Calculated properties

Task: estimate the r2SCAN with independent particles and G0W0's gap result for CaDy14ZrSe6S18 [C2] (gap: G0W0, wavelength: 589, thickness: 500).
Answer: absorption coefficient at 589 nm 0.44 per μm, limiting solar efficiency of a film 500 nm thick 8.0 % and electronic permittivity by independent particles 5.48

Q: What does r2SCAN with independent particles and G0W0's gap give for TaMg6O8 [#67] (gap: G0W0, wavelength: 589, thickness: 500)?
A: The absorption coefficient at 589 nm is 0.00 per μm, the limiting solar efficiency of a film 500 nm thick is 3.0 % and the electronic permittivity by independent particles is 3.34.